First-principles data

At the r2SCAN+rVV10 level, the band of the Si-O stretch of OH bonded to Si (mixed with the wag of SiH2 bonded to N and O; the lower in wavenumber of 2 such; 2 modes per cell) at the reacting site after the step O-SiMe3* + SiH2(NEt2)2 → O-SiH2(NEt2)* + SiMe3(NEt2) (earlier: SiMe3(NMe2) binds at O-H and loses NMe2 as HNMe2) on α-cristobalite SiO2(101) with 4.9 single silanols per nm² (1.6 nm² cell) (remark: the product may have lower forms) shows an average length of the stretching bonds of 1.632 Å, a Cartesian interatomic force constant along the bond of 25.6 eV/Å² and an assigned motion's contribution to the vibrational band of 42 %.